Calculated properties

| Compound | Space group | Theory | Remark | Computed band gap [eV] |
|---|---|---|---|---|
| K2InHf2O2N3 | R-3m | HSE06 | - | 2.55 |
| CdIn2SnP4 | I-4 | an optimally tuned hybrid with spin-orbit coupling | - | 1.33 |
| LiBe3Al2 | P63/mmc | GGA-PBEsol | - | 0.00 |
| La2Ti4O11 | P63/m | r²SCAN | - | 2.26 |
| CaHg(O2)2 | P2_1/c | HSE06 | - | 2.38 |
| NaHoF4 | C2 | r²SCAN | 4f levels left out | 7.54 |
| BePdO3 | R-3c | r²SCAN | - | 0.43 |
| NaAgGa2Te4 | I-42m | r2SCAN+rVV10 | - | 0.50 |
| CsMnO2 | Pbca | r2SCAN+U | - | 0.00 |
| MgSnP2 | P-4m2 | DD-RSH-CAM with spin-orbit coupling | - | 1.49 |
| TaBeB | I-4m2 | r²SCAN | - | 0.00 |
| Li5Ti4Nb5SiO25 | P1 | r²SCAN | - | 2.75 |